DFT results

Compound & Case & Method & Remark & Log10 of an upper bound on the high-pressure rate constant in s⁻¹ (200 °C) & Log10 of an upper bound on the high-pressure rate constant in s⁻¹ (300 °C) & Log10 of an upper bound on the high-pressure rate constant in s⁻¹ (400 °C) \\
\hline
gas-phase reaction AlMe2Cl(NCMe) → AlMe2Cl + MeCN & NCMe: acetonitrile & a collision-limit estimate on ωB97M(2)//PBE0-D3(BJ) & not checked against measurements & 8.6 & 10.1 & 11.2 \\
gas-phase reaction MnCp(CO)2(PEt3) → MnCp(CO)2 + PEt3 & - & a collision-limit estimate on r2SCAN-D4//PBE0-D3(BJ) & not checked against measurements; a ground state's spin is unsure & -3.7 & 0.8 & 3.9 \\
gas-phase reaction GeCl2(NMe2)2 → GeCl2(NMe2) + NMe2 & - & a collision-limit estimate on r2SCAN-D4//PBE0-D3(BJ) & not checked against measurements & -7.4 & -2.6 & 0.8 \\
gas-phase reaction SiMe3(StBu) → SiMe3 + StBu & - & a collision-limit estimate on ωB97M(2)//PBE0-D3(BJ) & not checked against measurements & -22.2 & -15.0 & -9.8 \\